DFT results

r²SCAN+rVV10 predicts that Cs₃NpS₄ [Cmmm, #65] has a highest spin moment in any atom-centred sphere of 2.38 μ_B.
r²SCAN gives MnNi₂Pt [I4̄m2, #119] a highest spin moment in any atom-centred sphere of 3.72 μ_B.